Task: estimate the rev-vdW-DF2 result for the dissociation of adsorbed CF2O into adsorbed CF2 and O on Cu(111) (remark: this method missed its lab check).
Answer: activation energy (Ea) relative to the adsorbed reactant state 1.52 eV and transition-state energy relative to the gas-phase reactant 1.35 eV

Task: estimate the r²SCAN+rVV10//rev-vdW-DF2 result for the reaction Ni(iPr-amd)2* → Ni(CH3CH(CH3)NC(CH3)NC(CH3)CH3)(iPr-amd)* + H* on Al/Ni-terminated NiAl(110) precovered with 21.9 Ni per nm² (1.64 nm² cell, iPr-amd: N,N'-diisopropylacetamidinate) (remark: the same calculation in rev-vdW-DF2 missed its lab check on clean surfaces' barriers; may include the slab's own magnetism; the barrier may be far too high, as the path may not begin at the reactant's lowest pose; the surface itself rearranges).
Answer: activation energy (Ea) relative to the adsorbed reactant state 1.01 eV

Task: estimate the r²SCAN+rVV10//rev-vdW-DF2 result for the dissociation of adsorbed NH3 into adsorbed NH2 and H on Ir(211) (remark: the same calculation in rev-vdW-DF2 missed its lab check).
Answer: activation energy (Ea) relative to the adsorbed reactant state 0.90 eV and transition-state energy relative to the gas-phase reactant -0.73 eV

Task: estimate the RPBE//rev-vdW-DF2 result for the reaction AlCl2I* → AlCl2* + I* on Al-terminated θ-CuAl2(001).
Answer: activation energy (Ea) relative to the adsorbed reactant state 0.32 eV and transition-state energy relative to the gas-phase reactant -0.91 eV